| Formula | Space group | Case | Method | Result |
|---|---|---|---|---|
| hafnium niobium titanium carbide (Hf<sub>2</sub>Nb<sub>3</sub>TiC<sub>6</sub>) | C2/m, #12 | (1 0 0)-oriented surface, 4.8 Å slab | r2SCAN | surface energy 3.70 J/m2 |
| ordered Hf<sub>0.5</sub>Ti<sub>1.5</sub>CAs | P3m1, #156 | tungsten-for-titanium substitution (site 1 of 3), substituted fraction x = 1/12 | BLYP | average DOS within approximately ±0.4 eV of the Fermi level 0.520 states/eV per atom |